With HSE06-D3(BJ)//r2SCAN+rVV10, we obtain for the reaction O-H* + HfCl4 → O-HfCl3* + HCl at a full inhibitor layer of 3-hexyne (bound by hexyne + H* → C6H11*; 2.8 per nm²) on Cu₂O(100) with a bridging OH density of 5.6 nm⁻², as a model of the native oxide on Cu (surface cell area 1.43 nm²) (remark: not checked against measurements) a reaction energy to the fully separated products, referenced to the separated reactants of -0.83 eV. Calculations on the reaction N-H* + RuCp2 → N-Ru(C5H5)* + CpH (RuCp2 = bis(cyclopentadienyl)ruthenium) on amorphous Si₂N₂O (1.7 NH₂/nm², 3.4 OH/nm², 3.4 NH/nm²) (surface cell area 1.18 nm²) with r2SCAN+rVV10 (remark: not checked against measurements; its edge-sharing tetrahedra may be unusually reactive; one patch of a glass that a learned potential made; the slab has a lower form) yield a ΔE, separated reactants → adsorbed products of 0.89 eV, a reaction energy to the fully separated products, referenced to the separated reactants of 2.68 eV and a desorption energy of the gaseous by-product of 1.79 eV. With optB88-vdW//r2SCAN+rVV10, we obtain for the reaction OMe* + RuO4 → RuO4(OMe)* (bound by one of its O in the place of that OMe) on (101)-oriented α-cristobalite SiO₂ capped with 4.9 OCH₃ per nm² of surface (surface cell area 1.63 nm²) (remark: not checked against measurements) a ΔE, separated reactants → adsorbed products of 0.53 eV. Calculations on the reaction [C4H9O3P]* + HfCl4 → Cl* + [C4H9O3P]HfCl3* at a full inhibitor layer of butylphosphonic acid (bound by BuPO3H2 → PC4H10O3* + H*; 2.8 per nm²), less one molecule per cell, on wurtzite CoO(0001) with 5.7 bridging OH per nm² (a model of cobalt's native oxide) (1.40 nm² cell) with HSE06-D3(BJ)//r2SCAN+rVV10 (remark: not checked against measurements) yield a ΔE, separated reactants → adsorbed products of -2.41 eV. With rev-vdW-DF2//r2SCAN+rVV10, we obtain for the reaction MoO2Cl2 → MoO2Cl2* (between the inhibitors) at a full inhibitor layer of ethanol (bound by EtOH → C2H5O* + ½ H2; 6.7 per nm²), less one molecule per cell, on clean W(110) (surface cell area 1.48 nm²) (remark: not checked against measurements; other bonds change too; the inhibitors move aside, over an unknown barrier; the reference layer relaxed to a lower form) a ΔE, separated reactants → adsorbed products of -3.83 eV. Calculations on the reaction O-[C3H7Cl2Si]* + HfCl4 → O-HfCl3* + [C3H7Cl2Si]Cl* at a full inhibitor layer of trichloro(propyl)silane (bound by Si(nPr)Cl3 + H* → SiC3H7Cl2* + HCl; 2.5 per nm²), less one molecule per cell, on non-crystalline HfO₂ with 6.7 surface OH groups per square nanometer (surface cell area 1.19 nm²) with r2SCAN+rVV10 (remark: not checked against measurements; one patch of a glass that a learned potential made) yield a ΔE, separated reactants → adsorbed products of -0.52 eV. With optB88-vdW//r2SCAN+rVV10, we obtain for the reaction C2H5S* → C2H5* + S* at a full inhibitor layer of diethyl disulfide (bound by Et2S2 → 2 C2H5S*; 2.7 per nm²) on clean Cu(111) (surface cell area 1.48 nm²) (remark: r2SCAN+rVV10 missed its lab check on layers' densities and losses; the products may lie far above their lowest places) an energy change of reaction, with the products still adsorbed of 0.43 eV. Calculations on the reaction 2 CH3SO3* → C2H6SO3* + SO3* at a full inhibitor layer of methanesulfonic acid (bound by MeSO3H → CH3SO3* + ½ H2; 5.6 per nm²) on clean TiN(100) (surface cell area 1.78 nm²) with optB88-vdW//r2SCAN+rVV10 (remark: r2SCAN+rVV10 missed its lab check on layers' densities and losses; other bonds change too; the products may lie far above their lowest places) yield an energy change of reaction, with the products still adsorbed of 1.95 eV. With optB88-vdW//r2SCAN+rVV10, we obtain for the reaction Si-H* + Ge2H6 → Si-GeH3* + GeH4 on Si(110):H with one Si–H bond per top-layer atom (surface cell area 1.25 nm²) (remark: not checked against measurements) a reaction energy (from the separated reactants to the separated products, with the product in its lowest form found) of -0.08 eV. Calculations on the reaction O-H* + Ru(tmm)(CO)3 → O-Ru(CO)3(tmm·H)* (Ru(tmm)(CO)3 = tricarbonyl(trimethylenemethane)ruthenium) on hydroxylated rutile SnO2(110), with 4.7 terminal OH and 4.7 bridging OH per nm² (1.29 nm² cell) with HSE06-D3(BJ)//r2SCAN+rVV10 (remark: not checked against measurements; other bonds change too; sensitive to the slab's thickness) yield a ΔE, separated reactants → adsorbed products of -0.32 eV. Calculations on the reaction C4H7O* + H2O → butanal + OH* at a full inhibitor layer of butanal (bound by butanal → C4H7O* + ½ H2; 6.1 per nm²) on clean Co(0001) (surface cell area 1.47 nm²) with r2SCAN+rVV10 (remark: this method missed its lab check on layers' densities and losses; other bonds change too) yield a reaction energy to the fully separated products, referenced to the separated reactants of 0.33 eV and a desorption energy of the gaseous by-product of 0.24 eV. With ωB97M-V//r2SCAN+rVV10, we obtain for the reaction SiHCl3 → SiHCl2* + Cl* (with one of the surface's OH pulled off it and onto the Si, so that the unit has no bond to the surface) on non-crystalline Al₂O₃ with 7.2 surface OH groups per square nanometer (surface cell area 1.11 nm²) (remark: not checked against measurements; a product has no bond to the surface, and might desorb; one patch of a glass that a learned potential made; other bonds change too; the slab has a lower form) a ΔE, separated reactants → adsorbed products of -1.23 eV.